With SOGGA11, we obtain for Rb$_{2}$CaCd$_{2}$Te$_{4}$ in C2/m, No. 12 a computed smallest direct gap of 2.167 eV.
Calculations on K2MnF2Cl4 in I4/mmm with PBEsol yield a net magnetic moment of 0.33 μB/atom.